Simulation summary

| crystal | space group | system | method | remark | result |
|---|---|---|---|---|---|
| AlSiS | R-3m | - | r2SCAN+rVV10 | - | enthalpy of formation -0.68 eV per atom |
| (001) LiMoOBrF₄ surface | P1 | - | r2SCAN+rVV10 | may be polar | surface energy γ 0.14 J m-2 |
| V₄CP₃ | P6₃/mmc | - | DFT-r2SCAN | - | compression modulus 207 GPa |
| Zn₂BeO₃ | Cmc2₁ | temperature: 300 | DFT-r2SCAN | - | r2SCAN-BTE phonon thermal conductivity at 300 K, maximised over all directions 21.56 W/mK; lattice contribution to the thermal conductivity at 300 K (directional average, single isotope per element, r2SCAN + BTE) 21.43 W/mK; 4ph scattering rate Γ_4ph normalised by the total rate for heat-carrying modes at 300 K (BTE with r2SCAN force constants) 5.5 %; phonon mean free path at 50% cumulative lattice thermal conductivity at 300 K (BTE, r2SCAN) 156.2 nm; lattice contribution to the thermal conductivity along a at 300 K (Boltzmann transport, r2SCAN functional) 18.70 W/mK; κ_L along b at 300 K (r2SCAN, phonon BTE) 20.34 W/mK |
| ScCoB4 | Cmmm | spin-orbit: if heavy | phonons alone in r2SCAN, at 300 K | - | phonon-limited electrical resistivity at 300 K 19.17 uOhm cm; electron mean free path λ at 300 K (r2SCAN, with any SOC correction) 10.3 nm |
| KNbO₂ | P6₃/mmc | temperature: 300 | Boltzmann equation in r2SCAN | - | BTE-calculated mean phonon thermal conductivity κ_ph at 300 K using the r²SCAN functional 27.56 W/mK; lowest directional κ_L at 300 K (r2SCAN) 10.08 W/mK; maximum-to-minimum directional phonon thermal conductivity ratio at 300 K from the r²SCAN functional 3.6; r2SCAN average phonon linewidth-to-frequency ratio at 300 K 0.7 %; fractional contribution of intermode tunnelling to κ_ph at T = 300 K from the phonon Boltzmann equation in r2SCAN 0.00 % |
| ordered Mg₀.₂₅Cd₀.₂₅Zn₀.₅As | P2₁ | - | DFT-r2SCAN | - | magnetic moment per atom 0.00 Bohr magnetons per atom |
| YSc₆Se₈ | P6₃mc | - | DFT-r2SCAN | - | shear modulus 47 GPa; E-modulus 116 GPa |